Calculated properties

Q: What does LAK on r2SCAN geometries give for an O atom (neighbours Zn at 1.97 Å (which has 4 O), In at 2.06 Å (4 O), In at 2.10 Å (5 O); 2.63 Å from the defect) at an O vacancy (charge +1; the missing O was bonded to 3 In; nearest metals In at 2.1 Å, In at 2.3 Å, In at 2.5 Å, Ga at 3.2 Å and Zn at 3.6 Å) in low-density a-InGaZnO4 (ρ = 4.75 g/cm³) (remark: a learned potential made the glass; it may ionize in a larger cell; this form is never the stable one in HSE06)?
A: The integrated s spin density within the atom's PAW sphere is 0.011 electrons and the p-electron spin moment of the atom within its PAW sphere is 0.036 electrons.

Task: estimate the HSE06 on r2SCAN geometries result for an O atom (neighbours Ga at 1.79 Å (which has 3 O), Zn at 1.94 Å (5 O), Zn at 1.97 Å (4 O); 2.89 Å from the defect) at an O vacancy (charge +1; the missing O was bonded to 3 Ga; nearest metals Ga at 1.6 Å, Ga at 1.9 Å, Ga at 2.7 Å, Zn at 3.2 Å and Zn at 3.2 Å) in amorphous gallium-zinc oxide (1:1 Ga:Zn) (remark: a learned potential made the glass; this form is never the stable one in HSE06).
Answer: integrated s spin density within the atom's PAW sphere 0.003 electrons and p-electron spin moment of the atom within its PAW sphere 0.083 electrons

Q: What does LAK on r2SCAN geometries give for an In atom (neighbours O at 2.13, 2.14, 2.23, 2.23, 2.25 and 2.43 Å; nearest metal Zn at 3.29 Å; 3.11 Å from the defect) at interstitial H (charge 0; as H on metal; nearest metals Ga at 1.8 Å, Zn at 2.6 Å, Zn at 2.7 Å, Ga at 2.7 Å and In at 3.1 Å) in amorphous indium gallium zinc oxide with an atomic ratio of In:Ga:Zn = 5:1:6 (remark: a learned potential made the glass; this form is never the stable one in HSE06)?
A: The integrated s spin density within the atom's PAW sphere is -0.002 electrons, the p-electron spin moment of the atom within its PAW sphere is -0.003 electrons and the d-projected spin population within the atomic PAW sphere is 0.000 electrons.

Q: What does r2SCAN give for a Ga atom (neighbours O at 1.86, 1.87, 1.88 and 1.89 Å; nearest metal Ga at 3.12 Å; 2.38 Å from the defect) at interstitial H (charge 0; as unbonded H; nearest metals Ga at 2.4 Å, Ga at 2.7 Å, Ga at 2.8 Å, Ga at 2.9 Å and Ga at 3.0 Å) in non-crystalline Ga2O3 (remark: a learned potential made the glass; this form is never the stable one in HSE06)?
A: The integrated s spin density within the atom's PAW sphere is -0.003 electrons, the p-electron spin moment of the atom within its PAW sphere is -0.002 electrons and the d-projected spin population within the atomic PAW sphere is 0.004 electrons.